clean m-HfO₂(-111), surface Hf atom (bonded to 6 O, and to N of the adsorbate; 1.2 Å below the adsorbate-free surface's top heavy atom) beside reacted SiMe3(NHSiMe3) (split into C3H9Si (on O) and C3H10NSi (on Hf)), areal coverage of 0.76 per square nanometer by PBEsol ΔSCF on r2SCAN+rVV10 geometries (remark: its lab check passed, but had no case like this; its calibration, in a metal, may not carry over; other products may be lower; less sure for a transition metal in a compound) -> E_B(Hf 4f7/2) (adsorbate-free surface E_vac = 0, calibrated to one experimental line) 20.93 eV
SiO₂(101) (α-cristobalite, single SiOH: 4.9 nm⁻²), Hf atom (in C10H18HfNO; bonded to O, N and 5 C, and to O of the surface) of the adsorbed product of the step O-Hf(C5H5)(NMe2)2* + iPrOH → O-Hf(C5H5)(NMe2)(OiPr)* + HNMe2 (earlier: HfCp(NMe2)3 binds at O-H and loses NMe2 as HNMe2), areal coverage of 0.61 per square nanometer by r2SCAN ΔSCF on r2SCAN+rVV10 geometries (remark: its lab check passed, but had no case like this; its calibration, in a metal, may not carry over; the product may have lower forms; less sure for a transition metal in a compound) -> E_B(Hf 4f7/2) (adsorbate-free surface E_vac = 0, calibrated to one experimental line) 21.48 eV
(0001)-oriented β-Si₃N₄ with surface concentrations of 6.0 × 10¹⁴ NH₂/cm² and 6.0 × 10¹⁴ NH/cm², Hf atom (in H6HfN3; bonded to 3 N, and to 3 N of the surface) of the adsorbed product of the step N-HfCl(NH2)2* + NH3 → N-Hf(NH2)3* + HCl (earlier: HfCl4 binds at N-H and loses Cl as HCl, then NH3 replaces the grafted group's Cl with NH2, releasing HCl (twice)), areal coverage of 0.67 per square nanometer by PBEsol ΔSCF on r2SCAN+rVV10 geometries (remark: its lab check passed, but had no case like this; its calibration, in a metal, may not carry over; the product may have lower forms; less sure for a transition metal in a compound) -> E_B(Hf 4f7/2) (adsorbate-free surface E_vac = 0, calibrated to one experimental line) 18.86 eV
bare Al(111) surface, Hf atom (in C6H18HfN3; bonded to 3 N, and to 3 Al of the surface) of the adsorbed product of the step Hf(NMe2)4 → Hf(NMe2)3* + NMe2*, areal coverage of 0.91 per square nanometer by r2SCAN ΔSCF on r2SCAN+rVV10 geometries (remark: its lab check passed, but had no case like this; its calibration, in a metal, may not carry over; the product may have lower forms; less sure for a transition metal in a compound) -> E_B(Hf 4f7/2) (E_F = 0, calibrated to one experimental line) 15.35 eV